Compound  Space group  System  Theory  Remark  Electron affinity [eV]
CuBO2  I-42d  (110) facet, 15.2 Å thick  r²SCAN  -  3.4
BaC2  C2/c  (010) facet, 4.7 Å thick  optB88-vdW  -  1.8
orthorhombic EuF3  -  (010) facet, 10.5 Å thick  r²SCAN  -  7.9
AlIn4N2As3  R3m  (11-20) facet, 3.9 Å thick  HSE12  doubtful: this k-mesh is coarse for a metal  3.2
InNa4Br5  I4/m  (100) facet, 9.6 Å thick  r²SCAN+D4  -  1.7
CsCuS  Cmcm  (100) surface, 7.9 Å film  optPBE-vdW  -  3.0
TiBr2  C2/m  atomically thin sheet, number of layers: 4  DFT-LDA  -  4.3
AlP  P42/mnm  (001) surface, 7.8 Å film  HSE  -  3.5